DFT results

crystal, space group, functional, result
CrB-type HfAl, Cmcm, r2SCAN, average net Bader charge per Hf atom 0.90 e; average net Bader charge per Al atom -0.90 e
rhombohedral PbCdIn2I6, R3, r2SCAN+rVV10, average net Bader charge per Pb atom 1.01 e; average net Bader charge per Cd atom 0.91 e; average net Bader charge per In atom 0.66 e; average net Bader charge per I atom -0.54 e
trigonal K3FeV2O8, P-3m1, r2SCAN+U, average net Bader charge per K atom 0.86 e; average net Bader charge per Fe atom 2.02 e; average net Bader charge per V atom 2.24 e; average net Bader charge per O atom -1.14 e
monoclinic Sr2ZnInN, P2_1/m, r2SCAN+rVV10, average net Bader charge per Sr atom 1.38 e; average net Bader charge per Zn atom -0.10 e; average net Bader charge per In atom -0.85 e; average net Bader charge per N atom -1.80 e